First-principles data

r2SCAN meta-GGA gives YPtZn2Al (Imm2) a shear modulus of 31.5 GPa, an elastic modulus (E) of 85.6 GPa, a Poisson's coefficient ν of 0.36, a ρ of 8.08 g/cm³, a modulus of hydrostatic compression of 101 GPa and a universal anisotropy factor AU of 1.4.
r2SCAN meta-GGA predicts that Zr₃Ta₂Ga₃ (P6₃/mcm) has a resistivity–mean free path product along the worst axis of 33.0 ×10⁻¹⁶ Ω m².
r2SCAN meta-GGA predicts that CaCr₂O₇ (P2₁) has a splitting of the top two valence bands of 0.00 eV.
r2SCAN meta-GGA predicts that Ba₃AgZn (C2/m) has a resistivity–mean free path product along the worst axis of 85.9 ×10⁻¹⁶ Ω m² and a spin polarization of the current of -10 %.
r2SCAN shifted to the HSE06 gap gives FrRbSeO3 (P-3m1) a direct optical absorption onset E_onset at 1 μm⁻¹ of 5.70 eV, a calculated onset energy in excess of the band gap Eg of 0.19 eV, a direct optical absorption onset E_onset at 10 μm⁻¹ of 5.72 eV, an absorption coefficient at 589 nm from direct transitions of 0.00 per μm and a maximum theoretical PV efficiency for a 0.5-micrometer-thick absorber (direct absorption only) of 0.0 %.
r2SCAN shifted to the HSE06 gap gives Bi₂ScO₄F (P4/mmm) a long-wavelength index of refraction of 2.20, an electronic part of the relative permittivity (εel) of 4.86, a 589 nm refractive index of 2.29, a zero-frequency electronic birefringence Δn(0) of 0.038, a birefringence value (Δn) at λ = 589 nm of 0.086 and a direct optical absorption onset E_onset at 1 μm⁻¹ of 2.75 eV.
r2SCAN meta-GGA predicts that SrCuIn₆ (P4/mmm) has a λ at the reflectance dip of 560 nm and a R_min at the reflectivity dip of 64 %.
r2SCAN+rVV10 gives C₆H₆CoN₈O₄ (C2/c) a C–H nearest-neighbor distance of 1.08 angstrom, a C–O nearest-neighbor distance of 1.25 angstrom, a N–N nearest-neighbor distance of 1.29 angstrom, a C–N nearest-neighbor distance of 1.32 angstrom and a Co–O nearest-neighbor distance of 2.05 angstrom.